First-principles data

Within r²SCAN+rVV10, the etch step (*O)2SiF2 + CH2F2(g) → (*O)SiF3 + *OCH2F (CH2F2 breaking the Si-O back bond; once the site has reacted with 1 HF) on amorphous SiO2 with 4.1 OH per nm² (at the Si that starts bonded to F at 1.57, F at 1.58, O at 1.60 and O at 1.61 Å, whose 1.61 Å bond breaks, 1.45 nm² cell) (remark: not checked against measurements; one patch of a glass that a learned potential made; one site of one small amorphous model; the surface is metastable, as it has a lower form) is found to have a reactant adsorption energy (negative if bound) of -0.48 eV, a product energy minus the sum of the isolated reactant energies of -0.46 eV and an energy change on forming the product from the separated reactants at the most favourable site identified of -0.57 eV.
The etch step (*Si)GeBr3 + HF(g) → *SiH + GeBr3F(g) (HF breaking the last Ge-Si back bond) on Si(111):H with one H per top Si (1.15 nm² supercell) was studied in HSE06-D3(BJ)//r²SCAN+rVV10 (remark: not checked against measurements), where its adsorption energy before reaction (negative if bound) equals -0.23 eV, its energy change of reaction, separated reactants to products after desorption equals 0.72 eV, its reaction energy from the separated reactants to the adsorbed products, before desorption equals 0.30 eV and its ΔE_des of the gaseous product equals 0.42 eV.